DFT results

Calculations on a regular O atom near the interface of amorphous Al2O3 on amorphous InGaZn4O7 (0.7 Å into the amorphous Al2O3 from interface 1, total charge +1, reaction: O-H → H on another O, sought towards the channel's middle) with HISS (remark: one path at one site in one model; not checked against measurements) yield a forward activation energy of 0.09 eV, an activation energy for the reverse reaction, E_a,r of 0.30 eV and a reaction energy of -0.21 eV.
With r2SCAN+rVV10, we obtain for the reaction BH3(g) → BH2* + H* (dissociative adsorption) at the two atoms of one dimer (bare Ge and bare Ge) on clean Ge(001)-2×1 (2.56 nm² cell) (remark: this method missed its lab check on barriers; other bonds change too) a backward reaction barrier of 0.16 eV.
With harmonic transition-state theory on RPBE//rev-vdW-DF2, we obtain for the reaction Ir(EtCp)(chd)* → Ir(cyclo[C(CHCH3)CHCHCHCH])(chd)* + H* on Ir(111) precovered with 5.0 O per nm² (1.61 nm² cell, chd: 1,3-cyclohexadiene) (remark: an adsorbed state may be short-lived; may be too fast, as any rise to the separated fragments isn't counted; the reactant is unbound in this method, so this means little) a 200 °C forward rate constant, log10(k/s⁻¹) of 1.7, a 300 °C forward rate constant, log10(k/s⁻¹) of 3.6 and a 400 °C forward rate constant, log10(k/s⁻¹) of 5.0.
With HSE06 on r2SCAN geometries, we obtain for a Zn atom (neighbours O at 1.96, 1.97 and 1.98 Å; H at 1.69 Å; nearest metal Ga at 3.27 Å; 1.69 Å from the defect) at interstitial H (charge -1; as H on metal; nearest metals Zn at 1.7 Å, Zn at 2.1 Å, Ga at 2.5 Å, In at 3.2 Å and Zn at 3.4 Å) in amorphous indium gallium zinc oxide with an atomic ratio of In:Ga:Zn = 1:3:2 (remark: such values missed their lab check; a learned potential made the glass; usually not the lowest form at this charge) a C_Q(⁶⁷Zn) of 6.6 MHz and a η (EFG) of 0.64.
With DFT-r2SCAN, we obtain for three-coordinated Si defect (2 × Si, 1 × O neighbors) near the interface of Si(001) with a SiO2/HfO2 stack, SiO2 next to the Si (0.5 Å into the Si from interface 4, the lower (001) face of Si against SiO2, total charge +1, reaction: Si-H → bare Si + H in a nearby bond) (remark: one path at one site in one model; the same calculation in HSE06 missed its lab check) an energy of the transition state relative to the neutral passivated site alone and a hole at the valence edge of Si of 2.63 eV and an energy of the final state relative to the neutral passivated site alone and a hole at the valence edge of Si of 1.76 eV.
Calculations on cluster of 5 Ta atoms on Ru(0001) (putative global minimum, unreacted with the surface) with r2SCAN+rVV10 (remark: this method missed its lab check) yield an energy gain per atom on clustering of isolated adatoms (positive if clustering is favorable) of -0.11 eV, a ΔE for detaching one adatom to infinite separation on the surface of -0.09 eV, an energy per atom relative to the bulk metal of 0.37 eV, a binding energy per atom relative to free atoms (positive = bound) of 7.94 eV and an energy cost of dividing into two surface-bound clusters with 3 and 2 atoms of -0.09 eV.
Calculations on the gas-phase reaction [TiBr4]2 → 2 TiBr4 with r2SCAN-D4//PBE0-D3(BJ) (remark: not checked against measurements; the dimer is a loose pair) yield an enthalpy change of dissociation at 298 K of 8.8 kJ/mol.
With B2GP-PLYP-D3(BJ)//ωB97X-D3(BJ), we obtain for the gas-phase dissociative electron attachment e⁻ + pyrrolidine → NC4H8 + H⁻ (remark: not checked against measurements) a thermodynamic threshold (T = 0 K) of 3.26 eV.
Calculations on N on O's site in amorphous In-Zn oxide (In:Zn = 5:1) (at an O site originally bonded to Zn at 2.04 Å, In at 2.27 Å, In at 2.32 Å, In at 2.43 Å, In at 2.53 Å) with HSE06 (relaxed in HSE06) (remark: a learned potential made the glass; not checked against measurements, and a related check on crystals missed; one site in one model) yield an effective correlation energy U of -0.27 eV.
Calculations on the reaction ZrCl4* → Zr vacancy + ZrCl4(g) at a top Zr atom (originally bonded to 6 F) on a-ZrF4 (1.39 nm^2 surface supercell) with r2SCAN+rVV10 (remark: not checked against measurements; a state may be metastable; one site of one small amorphous model) yield a desorption energy (E_des) of the etch product of 1.47 eV.
Calculations on monoclinic P21/c Hf0.75Zr0.25O2 with 6.25% cation-site La doping and 1.56% of O sites vacant for charge compensation (zero stress, one Hf23Zr7La2O63 special quasirandom structure (SQS)) with DFT-PBEsol (remark: not checked against measurements) yield an average high-frequency dielectric constant ε_∞ of 5.02.
Calculations on surface decomposition of SiHI* to SiH* + I* on the Si termination of tetragonal-phase MoSi2(112) with r2SCAN+rVV10//rev-vdW-DF2 (remark: the same calculation in rev-vdW-DF2 missed its lab check; the surface itself rearranges) yield a transition-state energy relative to the adsorbed reactant of 0.18 eV.
Calculations on an O atom (bonded to 4 Zn at 1.93 to 2.02 Å) in amorphous indium-zinc oxide (1:5 In:Zn) (defect-free, melt-quenched sample 1) with r2SCAN with semicore states (remark: such values missed their lab check; a learned potential made the glass) yield a C_Q (e²qQ/h) of ¹⁷O of 2.05 MHz.
Calculations on gaseous SnF2(OH)2⁺ (doublet, cation of: difluorodihydroxotin) with ωB97X-D3(BJ) yield an E_ZPE of 0.823 eV, an ω_min (harmonic) of 107 cm⁻¹ and a maximum harmonic wavenumber ν̃_max of 3721 cm⁻¹.
Calculations on an Al atom (in CH3AlCl; bonded to C and Cl, and to 2 O of the surface) of reacted AlMe2Cl (split into CH3AlCl (on O) and CH3 (on Si)) on amorphous SiO2 bearing 4.1 fluorine atoms per square nanometer (θ = 0.69 nm⁻²) with r2SCAN+rVV10 (remark: one small patch, and a learned potential made the glass; the surface is metastable, as it has a lower form; other products may be lower) yield a length of the Al–C bond of 1.93 Å, a length of the Al–Cl bond of 2.13 Å, a min. Al-O bond length (to surface) of 1.74 Å, a d_max(Al–O) to the surface of 2.06 Å and a height relative to the topmost heavy atom of the surface before adsorption of -0.4 Å.
With scalar-relativistic r2SCAN, we obtain for an isolated pair of neutral Se and Ru atoms (lowest electronic state found) a HOMO energy at 1.3 Å of -4.37 eV, a HOMO energy at 1.4 Å of -4.51 eV, a HOMO energy at 1.5 Å of -4.58 eV, a HOMO energy at 1.6 Å of -4.61 eV, a HOMO energy at 1.8 Å of -4.89 eV and a HOMO energy at 2 Å of -5.05 eV.
Calculations on GaN in the flat-layer P6_3/mmc-type hexagonal structure (planarity imposed), 4.17% of cation sites occupied by Y (zero stress, one Ga46Y2N48 special quasirandom structure (SQS)) with DFT-r2SCAN (remark: not checked against measurements) yield an a lattice parameter of 3.332 Å and a unit-cell parameter c of 4.751 Å.
With DFT-PBEsol, we obtain for the [011]-oriented step edge on the aluminum-terminated (100) face of NiAl (space group Pm-3m) (unreconstructed, one layer high, from the vicinal (5 -1 1) surface with terraces 10.1 Å wide, lowest-energy edge termination in PBEsol at midway chemical potentials, whose least coordinated atom is Al with 7 neighbours, with 1 fewer Al atom per period than the crystal and its terraces would have, for the Ni atom with 8 neighbours within 2.98 Å) an outward displacement from the bulk position normal to the vicinal surface of -0.19 Å, an average relative bond-length change Δd/d_bulk of -4.3 % and a mean energy of the filled d states (E_F set to zero) of -1.88 eV.
With r2SCAN on r2SCAN+rVV10 geometries, we obtain for one Ar atom in FSG (SiOF) with 7 at.% F (modeled as Si36F8O68) (bottleneck site of one supercell, within a ring formed by 8 Si and 8 O atoms, centred 1.76 Å from the closest atom of the undistorted network, shortest contact Ar···F = 2.62 Å) (remark: not checked against measurements; the glass is a bond-switching model) a permeation barrier (highest point on the lowest-barrier path through the glass, relative to the free gas) of 1.17 eV and a migration barrier from the lowest-energy site to the highest saddle point on the most favorable path through the glass of 1.24 eV.
With DFT-r2SCAN, we obtain for antipolar o-ZrO2 (Pbca) with 6.25% Al cation substitution compensated by 1.56% vacancies on the O sublattice (epitaxially strained to the (111) plane of the polar phase at +2% biaxial strain, in its own lowest-energy orientation, single Zr30Al2O63 SQS) (remark: not checked against measurements) a minimum pseudocubic lattice parameter of 5.104 Å, a pseudocubic lattice parameter b_pc, with a_pc ≤ b_pc ≤ c_pc of 5.121 Å and a maximum pseudocubic lattice parameter of 5.292 Å.
With ωB97M-V//ωB97X-D3(BJ), we obtain for the product complex of the gas-phase silylation Co(acac)2 + SiH4 → Co(SiH3)(acac) + Hacac (quartet; Hacac: acetylacetone (enol), acac: acetylacetonate) (remark: not checked against measurements) a 298 K enthalpy referenced to the isolated reactants of 91.9 kJ/mol.
With CCSD(T)//ωB97X-D3(BJ), we obtain for the electron-induced loss of a singly charged fluorine cation from gas-phase TeF3 leaving neutral TeF2 and 2 free electrons (remark: not checked against measurements) a thermodynamic threshold (T = 0 K) of 20.56 eV.
With transition-state theory on rev-vdW-DF2//r2SCAN+rVV10, we obtain for the reaction SiCl4(g) → SiCl3* + Cl* (dissociative adsorption) at two top atoms that surface each other across a trough (bare Si and bare Si) on otherwise H-covered Si(110) (1.25 nm² cell) (remark: r2SCAN+rVV10 missed its lab check on barriers) a base-10 logarithm of the per-site rate (s⁻¹, per free site) of barrier crossing from the gas at 1 Torr and 400 °C of 0.9, a base-10 logarithm of the per-site rate (s⁻¹, per free site) of barrier crossing from the gas at 1 Torr and 600 °C of 1.2, a base-10 logarithm of the per-site rate (s⁻¹, per free site) of barrier crossing from the gas at 1 Torr and 800 °C of 1.5, a base-10 logarithm of the per-site rate (s⁻¹, per free site) of barrier crossing from the gas at 1 Torr and 1000 °C of 1.7, a log10 of the rate coefficient in s⁻¹ for crossing the barrier out of the adsorbed state at 400 °C of 9.6 and a log10 of the rate coefficient in s⁻¹ for crossing the barrier out of the adsorbed state at 600 °C of 10.3.
With scalar-relativistic PBE0, we obtain for an isolated B⁰–V⁰ atom pair (lowest-energy state found, separate α and β spatial orbitals) (remark: unlike r2SCAN's) a number of unpaired electrons (n_α − n_β) at r = 0.4 Å of 2, a number of unpaired electrons (n_α − n_β) at r = 0.45 Å of 2, a number of unpaired electrons (n_α − n_β) at r = 0.5 Å of 2, a number of unpaired electrons (n_α − n_β) at r = 0.6 Å of 2, a number of unpaired electrons (n_α − n_β) at r = 0.7 Å of 2 and a number of unpaired electrons (n_α − n_β) at r = 0.8 Å of 2.
Calculations on V_O + F near the interface of a-SiO2 on a-InGaZnO4 (model 2) (in the amorphous InGaZnO4, 0.5 Å away from interface 2) with DFT-r2SCAN (remark: one site in one model; the defect moves or rebonds away from this site; a lower structure may be missing; not checked against measurements) yield an E_b(F) referenced to F interstitial 5.4 Å inside a-SiO2, bound > 0, E_F = E_V of a-InGaZnO4 of 1.70 eV, a F dissociation energy to interstitial F 5.4 Å into a-SiO2, E_F at mid-gap of a-InGaZnO4 of 2.46 eV and a F binding energy relative to interstitial F 5.4 Å into a-SiO2, positive if bound, E_F at the CBM of a-InGaZnO4 of 2.90 eV.
Calculations on 1,3-dimethylimidazol-2-ylidene adsorbed on bare θ-TaN(0001), ending in Ta (adsorbed without dissociation, 1.12/nm²) with r2SCAN+rVV10 (remark: the surface is metastable, as it has a lower form) yield a deformation energy of the surface of 0.17 eV, an adsorbate preparation energy of 4.73 eV, an interaction energy between the distorted adsorbate and distorted surface of -10.16 eV and a nonlocal dispersion contribution to the adsorption energy of -0.76 eV.
Calculations on Al incorporated on the Si sublattice paired with a C vacancy in 4H-SiC (4H polytype, charge 0, spin 1/2, on the hexagonal site of C and the quasi-cubic site of Si, about Cs symmetry, nucleus: Si with 3 C at 1.87 to 1.90 Å, 3.22 Å from the atom with the most spin, mean of 2 alike) with r2SCAN on HSE06 geometries (remark: the isotropic part lacks core polarization) yield a Fermi-contact hyperfine coupling a for silicon-29 of -81.8 MHz and a b(²⁹Si) (A∥ = a + 2b) of -10.7 MHz.
Calculations on CeO2 (space group Fm-3m) (fluorite structure, (001)[110] shear, other stress components relaxed) with HSE06 on r2SCAN geometries (remark: the same calculation in r2SCAN missed its lab check; in r2SCAN an instability sets in before the peak) yield a τ_ideal (est. at r2SCAN γ_peak) of 10.3 GPa.
With ωB97M-V//ωB97X-D3(BJ), we obtain for gaseous Rh(acac)2⁺ (singlet, cation of: bis(acetylacetonato)rhodium) (remark: a ground state's spin is unsure) an E(triplet) − E(singlet) of 0.08 eV.
Calculations on the reaction PH2* → PH* + H* (decomposition of an adsorbed fragment; the group's H moves to a surface As atom that is three or more bonds from its site, and its P atom bonds to a surface Ga atom that is two bonds from its site) at two bonded surface atoms (Ga-PH2 and As-H) on GaAs (110) surface, otherwise clean (periodic surface cell, 1.35 nm²) with RPBE//r2SCAN+rVV10 (remark: not checked against measurements) yield an E_rxn of 1.34 eV and a reaction energy for forming the product at the most favourable site found of 0.58 eV.
Calculations on an isolated Ir⁰–Bi⁰ atom pair (ΔE = E_pair − ΣE_atom, lowest electronic state identified) with scalar-relativistic MP2 (remark: not checked against measurements) yield an interaction potential at an internuclear distance of 0.45 Å of 8287.5 eV, an interaction potential at an internuclear distance of 0.9 Å of 618.3 eV, an interaction potential at an internuclear distance of 1 Å of 388.6 eV and an interaction potential at an internuclear distance of 1.1 Å of 249.1 eV.
Calculations on hcp Zn (space group P63/mmc) (r2SCAN structure) with LAK yield a Fermi velocity averaged over the Fermi surface of 16.1 ×10⁵ m/s.